First-principles data

formula & system & functional & remark & result \\
\hline
AlN (10$\bar{1}$0) face with all top aluminum sites singly occupied by NH$_{2}$ and all top nitrogen sites singly occupied by hydrogen & surface N atom (bonded to 3 H and Al; donating an H bond to N, donating an H bond to O; 0.1 Å above the adsorbate-free surface's top heavy atom) beside reacted acetylacetone (enol) (split into C5H7O2 (with no bond to the surface) and H (on N)), surface concentration Γ = 1.08 nm⁻² & r2SCAN on r2SCAN+rVV10 geometries & other products may be lower & Bader charge of N (ground state) -1.51 e; Bader charge of N (with the core hole, counting its charge) -1.45 e \\
bare amorphous Al2O3 & N atom (bonded to 3 H, and to Al of the surface) of intact adsorbed NH3, coverage 0.90 per nm² & r2SCAN on r2SCAN+rVV10 geometries & one small patch, and a learned potential made the glass & Bader charge of N (ground state) -1.34 e; Bader charge of N (with the core hole, counting its charge) -1.42 e; adsorbate's gain of Bader electrons with the core hole (which overstates the charge transfer) 0.12 \\
bare β-Si3N4(10-10) & surface N atom (bonded to 3 Si; 2.0 Å below the adsorbate-free surface's top heavy atom; N-Si 1.75 to 1.77 Å) beside intact adsorbed Hf(NMe2)4, coverage 0.76 per nm² & r2SCAN on r2SCAN+rVV10 geometries & at best metastable, as a reacted form is lower; a bond of the surface opens & Bader charge of N (ground state) -2.31 e; Bader charge of N (with the core hole, counting its charge) -1.74 e \\
gallium mononitride & defect pair of In replacing Ga and a Ga interstitial, charge +3, atom: N with 3 Ga at 1.92 to 1.94 Å and 1 In at 2.10 Å, 2.1 Å from the defect & DFT (r2SCAN) & - & Bader charge of N (ground state) -1.58 e; change in the Bader charge of N (from the perfect crystal) 0.03 e \\